DFT results

According to r2SCAN with spin–orbit coupling, primitive-mixed CuAu Cu2ZnSnS4 (remark: The undoped crystal's own electrons and holes change the coefficient by 10 μV/K or more up to 10¹⁸ per cm³ at 300 K, up to 10²⁰ at 600 K and up to 10²⁰ at 900 K, and the second set's often at heavier doping and lower temperature too. Those values, of which some even have their sign reversed, hang on the gap, and on giving electrons and holes the same relaxation time. r2SCAN usually makes a gap too narrow. HSE06 gives these bands a gap of 0.98 eV) has a undoped carriers of each sign (300 K) of 3.6e+17 per cm³, a undoped carriers of each sign (600 K) of 7.1e+18 per cm³ and a undoped carriers of each sign (900 K) of 2.7e+19 per cm³.